Computed values

According to RPA@r²SCAN, Ca2FeO3 (space group P-3m1, #164) has a formation energy of -2.58 eV/atom.
According to optB86b-vdW, Si2GeP4 (space group Imma) (remark: doubtful: it includes the strain energy of another functional's geometry) has a formation energy of 0.10 eV/atom.
According to optB88-vdW, RbPSe3 (space group Immm) has a formation energy of -0.59 eV/atom.
According to SevenNet-l3i5 (machine-learned potential), LaPdMgGa2 (space group F222, #22) has a formation energy of -0.67 eV/atom.